Simulation summary

Formula	System	Theory	Remark	Result
a-Al2O3 with a surface OH coverage of 7.2 per nm²	reaction O-H* + MoOCl4 → O-MoOCl3* + HCl at a full inhibitor layer of aniline (bound by aniline + OH* → C6H6N* + H2O; 4.5 per nm²), less one molecule per cell,, cell footprint 1.11 nm²	rev-vdW-DF2//r2SCAN+rVV10	not checked against measurements; one patch of a glass that a learned potential made; the slab has a lower form	reaction energy (from the separated reactants to the separated products) 0.99 eV
the reaction Mo(CH3C(O)CC(CH3)O)(acac)2* → Mo(acac)2* + CH3C(O)CC(CH3)O* on Mo(110)	acac: acetylacetonate	rev-vdW-DF2	this method puts whole depositions too far uphill	reaction energy (each species adsorbed separately) -1.32 eV
elementary step CH2CHCH* + O* → CHCHCH* + OH* on Ni(111)	-	RPBE//rev-vdW-DF2	not checked against measurements	reaction energy (each species adsorbed separately) 0.13 eV
*HCN → *CH + *N over Co(0001)	-	optB88-vdW//rev-vdW-DF2	not checked against measurements	reaction energy (each species adsorbed separately) -0.06 eV
methylated amorphous SiO2 as a model for SiOCH, with 2.8 Si–CH3 nm⁻² and 1.4 OH nm⁻²	reaction C-H* + RuO4 → C-(RuO4·H)* at a full inhibitor layer of HCOOH (bound by HCOOH + OH* → CHO2* + H2O; 1.4 per nm²), cell footprint 1.45 nm²	ωB97M-V//r2SCAN+rVV10	not checked against measurements; one patch of a glass that a learned potential made; the slab may have a lower form	reaction energy (from the separated reactants to the adsorbed products) -2.41 eV
the reaction cyclo[CH(SiCl)CHCHCHCH]* → cyclo[CH(Si)CHCHCHCH]* + Cl* on Co/Si-terminated CoSi(100)	-	RPBE//rev-vdW-DF2	not checked against measurements	reaction energy (each species adsorbed separately) 0.29 eV
a-HfO2 with a surface OH coverage of 6.7 per nm²	reaction O-H* + Ru(tmm)(CO)3 → O-Ru(CO)3(tmm·H)* (Ru(tmm)(CO)3 = tricarbonyl(trimethylenemethane)ruthenium) at a full inhibitor layer of trimethoxy(propyl)silane (bound by Si(nPr)(OMe)3 + H* → SiC5H13O2* + CH4O; 2.5 per nm²), less one molecule per cell,, cell footprint 1.19 nm²	rev-vdW-DF2//r2SCAN+rVV10	not checked against measurements; one patch of a glass that a learned potential made; other bonds change too	reaction energy (from the separated reactants to the adsorbed products) -0.69 eV
surface step Ta(CH3)3Cl2* + AlH(CH3)2* → Ta(CH3)3Cl* + AlH(CH3)2Cl* on the aluminum-terminated (110) face of Al3Ta	-	rev-vdW-DF2	this method puts whole depositions too far uphill; an adsorbed state has a lower form, perhaps behind a barrier	reaction energy (each species adsorbed separately) -1.64 eV